Calculated properties

| Compound | Space group | Method | Result |
|---|---|---|---|
| tetragonal Sc4RuCo intermetallic | I422 | optB88-vdW | D(E) averaged from about 0.2 eV below to about 0.2 eV above E_F 1.097 states/eV per atom |
| Y3Zn2In | P4/mmm | HSE06 | D(E) averaged from about 0.2 eV below to about 0.2 eV above E_F 0.571 states/eV per atom; G_Hill 39.60 GPa; E_VRH 97.77 GPa; second-order elastic constant C11 95.23 GPa; second-order elastic constant C12 40.50 GPa; second-order elastic constant C13 47.17 GPa |